Computed values

- otherwise H-passivated 3C-SiC(001)-2×1, reaction H2O(g) → OH* + H* (dissociative adsorption) at the two atoms of one dimer (bare Si and bare Si), 1.52 nm² simulation cell: transition-state theory on r²SCAN+rVV10 (remark: this method missed its lab check on barriers) log10 of the surface reaction rate constant in s⁻¹, starting from the adsorbed state, at 1100 °C 12.3, log10 of the surface reaction rate constant in s⁻¹, starting from the adsorbed state, at 1350 °C 12.5, log10 of the surface reaction rate constant in s⁻¹, starting from the adsorbed state, at 1600 °C 12.6
- α-cristobalite SiO2(101) with 4.9 single silanols per nm², reaction O-H* + B(NMe2)3 → O-B(NMe2)2* + HNMe2 (first ligand exchange), 1.63 nm² cell: transition-state theory on r²SCAN+rVV10 (remark: this method missed its lab check on barriers; a lower path may exist) base-10 logarithm of the forward reaction rate constant (s⁻¹) from the adsorbed complex at 100 °C 4.7, base-10 logarithm of the forward reaction rate constant (s⁻¹) from the adsorbed complex at 200 °C 6.3, base-10 logarithm of the forward reaction rate constant (s⁻¹) from the adsorbed complex at 300 °C 7.4, base-10 logarithm of the forward reaction rate constant (s⁻¹) from the adsorbed complex at 400 °C 8.1